DFT results

[r²SCAN+rVV10//rev-vdW-DF2] sublimation 1/3 Ag3(C8H10F3N2)3(s) → AgC8F3H10N2(g) (C8H10F3N2 has SMILES CC(C)(C)c1cc(C(F)(F)F)[n-]n1), molecular crystal, sp. gr. P21/c, Z_prim = 4, one ordered configuration of the disordered crystal (remark: the same calculation in rev-vdW-DF2 missed its lab check on differences between like compounds): ΔE_sub (static, no vibrations) = 300.7 kJ/mol, heat of sublimation at 298 K (approximated as static energy − 2RT) = 295.7 kJ/mol
[HSE06-D3(BJ)//r²SCAN+rVV10] crystalline SiO2 in the α-cristobalite form, (101) face, with 4.9 F atoms/nm², ligand transfer F* + B(CH3)3 → CH3* + BF(CH3)2, which hands CH3 to a top Si atom (originally bonded to 3 O and 1 F), in-plane supercell area: 1.63 nm2 (remark: not checked against measurements): initial-state adsorption energy E_ads (negative values indicate binding) = -0.32 eV, net reaction energy including product desorption, relative to the separated reactants = -0.28 eV, reaction energy from the separated reactants to the adsorbed products, before desorption = -0.61 eV, desorption energy of the volatile product = 0.33 eV